Sr2OS(11-20) surface (#166), 3.9-Å-thick slab by DFT (PBE) -> CBM depth below vacuum 1.07 eV
GaAl2P2N(100) surface (#44), 3.6-Å-thick slab by DFT (PBEsol) -> CBM depth below vacuum 4.17 eV
rhombohedral molybdenum disulfide, 2D sheet, 3-layer stack by DFT (PBE) (remark: doubtful) -> CBM depth below vacuum 4.21 eV; vs expt.: MoS2 (P63/mmc): electron affinity = 4 eV
CdCl2-type NiCl2 (R-3m), sheet, 1 layer by DFT-LDA -> CBM depth below vacuum 5.47 eV
AlBN2(010) surface (#8), 5.3-Å-thick slab by HSE06@PBE -> CBM depth below vacuum 2.65 eV
ordered AlP0.5Sb0.5(11-20) surface (#160), 10.3-Å-thick slab by WC -> CBM depth below vacuum 4.49 eV
Ruddlesden-Popper Ba2ZrO4 (I4/mmm), (001) surface, 6.7 Å film by HSE06@PBE -> CBM depth below vacuum 0.95 eV
titanium dioxide(010) surface (#62), 7.5-Å-thick slab by DFT (PBEsol) -> CBM depth below vacuum 4.41 eV; vs expt.: TiO2 (phase not stated): electron affinity = 4.1 eV (from conduction band minimum versus vacuum)